Formula; Space group; System; Functional; Remark; Result
theta-Al2O3; -; complex of interstitial H and an Al vacancy, charge -1, spin 1/2, on the Al site with 4 O at a mean 1.77 Å, about Cs symmetry, nucleus: O with 4 Al at 1.80 to 2.02 Å, 2.61 Å from the atom with the most spin, mean of 2 alike; r2SCAN on HSE06 geometries; -; "oxygen-17 quadrupole coupling constant (QCC) -0.92 MHz; spin-up minus spin-down electron count in the atom's Voronoi cell 0.035 electrons"
α-quartz SiO2; -; Hg dopant on a Si site, charge +1, spin 3/2, about C1 symmetry, nucleus: O with 2 Si at 1.60 to 1.62 Å, 2.54 Å from the atom with the most spin; r2SCAN on HSE06 geometries; "a lower, rearranged state exists; the ground state is unsure"; "oxygen-17 quadrupole coupling constant (QCC) -4.93 MHz; spin-up minus spin-down electron count in the atom's Voronoi cell 0.044 electrons"
zinc-blende GaAs; -; complex of an O dopant on an As site and an As-on-Ga antisite defect, charge 0, spin 1/2, about C3v symmetry, nucleus: O with 3 Ga at 1.98 Å, part of the defect, 3.11 Å from the atom with the most spin; r2SCAN on HSE06 geometries; "this charge is never the stable one; the cell is far too small for this state"; "oxygen-17 quadrupole coupling constant (QCC) 7.89 MHz; spin-up minus spin-down electron count in the atom's Voronoi cell 0.039 electrons"
HfZrO4; Pc; complex of an Y dopant on a Zr site and a Sc dopant on a Hf site, polar orthorhombic phase, Hf and Zr in alternate (001) planes, charge -1, spin 1/2, about C1 symmetry, nucleus: O with 1 Hf at 2.04 Å, 1 Sc at 2.16 Å and 1 Zr at 2.16 Å, 2.73 Å from the atom with the most spin; DD-PBE0 on HSE06 geometries; "this charge is never the stable one; the sign means little, as η is near 1"; oxygen-17 quadrupole coupling constant (QCC) 0.77 MHz
rutile GeO2; P4_2/mnm; complex of a N dopant on an O site and an As dopant on a Ge site, charge +1, spin 1/2, about Cs symmetry, nucleus: O with 3 Ge at 1.87 to 1.92 Å, 2.68 Å from the atom with the most spin, mean of 2 alike; r2SCAN on HSE06 geometries; -; "oxygen-17 quadrupole coupling constant (QCC) 7.54 MHz; spin-up minus spin-down electron count in the atom's Voronoi cell 0.014 electrons"
anatase TiO2; I41/amd; Mn on Ti's site, charge 0, spin 3/2, about D2d symmetry, nucleus: O with 1 Mn at 1.89 Å and 2 Ti at 1.94 to 1.95 Å, 1.89 Å from the atom with the most spin, mean of 2 alike; r2SCAN on HSE06 geometries; -; "oxygen-17 quadrupole coupling constant (QCC) 2.63 MHz; spin-up minus spin-down electron count in the atom's Voronoi cell 0.019 electrons"
baddeleyite (ZrO2); -; complex of interstitial O and a Hf dopant on a Zr site, charge -1, spin 1/2, about C1 symmetry, nucleus: O with 3 Zr at 2.05 to 2.16 Å, 2.51 Å from the atom with the most spin; r2SCAN on HSE06 geometries; "this charge is never the stable one; the sign means little, as η is near 1"; oxygen-17 quadrupole coupling constant (QCC) 0.74 MHz
cubic Y2O3; Ia-3; Ge on Y's site next to interstitial O, charge 0, spin 1/2, on the Y site with 6 O at a mean 2.28 Å, about C1 symmetry, nucleus: O with 4 Y at 2.24 to 2.38 Å and 1 O at 2.56 Å, 2.56 Å from the atom with the most spin; r2SCAN on HSE06 geometries; this charge is never the stable one; "oxygen-17 quadrupole coupling constant (QCC) -1.43 MHz; spin-up minus spin-down electron count in the atom's Voronoi cell 0.049 electrons"